Computed values

Q: What does DFT-PBEsol give for a P-on-N substitution (PN) (4-fold site) in La2O3-type U2N3 (1 in 18)?
A: The D(E) averaged from about 0.4 eV below to about 0.4 eV above EF is 1.327 states/eV per atom, the spin polarisation in the vicinity of the Fermi level is 60.40 %, the total magnetic moment per cell is 17.93 μ_B and the maximum local spin moment is 1.200 μ_B.

Task: estimate the DFT-HSE06 result for Si substituting for Bi in AuBiOS [Cmme] (1 in 8).
Answer: D(E) averaged from about 0.4 eV below to about 0.4 eV above EF 0.089 states/eV per atom

Q: What does DFT-HSE06 give for a neutral vacant Zr site (VZr) in rhombohedral Al4Hf2ZrC6 [#166] (52-atom cell)?
A: The D(E) averaged from about 0.4 eV below to about 0.4 eV above EF is 0.203 states/eV per atom.

Task: estimate the DFT-HSE06 result for a Zr-on-Sc substitution (ZrSc) (site 2 of 4) in orthorhombic Sc6CoAg2 [#38] (1 in 18).
Answer: D(E) averaged from about 0.4 eV below to about 0.4 eV above EF 0.938 states/eV per atom

Q: What does DFT-r2SCAN give for monoclinic Hf3VS4Se4 [#6]?
A: The D(E) averaged from about 0.4 eV below to about 0.4 eV above EF is 0.290 states/eV per atom, the spin polarisation in the vicinity of the Fermi level is 69.04 % and the maximum local spin moment is 1.436 μ_B.

Q: What does DFT (LDA) give for tetragonal YNiZnSi2 [#119]?
A: The D(E) averaged from about 0.4 eV below to about 0.4 eV above EF is 0.252 states/eV per atom.

Q: What does TASK give for hexagonal Nb2Mo2AlC3 [#194]?
A: The D(E) averaged from about 0.4 eV below to about 0.4 eV above EF is 0.418 states/eV per atom.

Q: What does DFT-HSE06 give for V6MoMn [P4/mmm]?
A: The D(E) averaged from about 0.4 eV below to about 0.4 eV above EF is 0.961 states/eV per atom.